Simulation summary

trigonal AlMoTi4 [P3m1, #156]; DFT (PBEsol); compression modulus 139 GPa
cubic CoNi6Pd [Fm-3m, #225]; r2SCAN meta-GGA; density 9.55 g/cm^3; formation energy with respect to competing phases 43 meV per atom; E_coh 4.56 eV per atom; density of states at the Fermi level 0.97 per eV per atom
Mg2HfAs [P2/m]; r²SCAN+rVV10; ΔE_f -0.5 eV per atom
monoclinic Ca6LiN6Ni5 [P2/m, #10], (110) surface plane; DFT (PBEsol); surface energy γ 1.4 J/m^2
orthorhombic Ca2S4Zr [Cmmm, #65]; r²SCAN+rVV10; net magnetization 0.0 μB/atom
monoclinic F12InLi3Y2 [C2/c, #15]; r2SCAN meta-GGA; cell volume per atom 12 Å³ per atom
orthorhombic BaPtS3 [Pnma, #62]; r2SCAN meta-GGA; compression modulus 63 GPa
MgTiWO6 [P3]; r2SCAN meta-GGA; compression modulus 162 GPa
Mn2Cu [Immm], (013) surface; r2SCAN meta-GGA; surface energy γ 1.7 J/m^2
rhombohedral Al2BaO4 [R-3, #148]; r2SCAN meta-GGA; net magnetization 0.0 μB/atom
monoclinic CrGa2ScSe6 [Cm, #8]; r²SCAN+rVV10; ΔE_f -1.0 eV per atom
tetragonal Ac2Ge3 [I-42d, #122]; r2SCAN meta-GGA; density 7.64 g/cm^3; formation energy with respect to competing phases 38 meV per atom; E_coh 4.49 eV per atom; density of states at the Fermi level 0.45 per eV per atom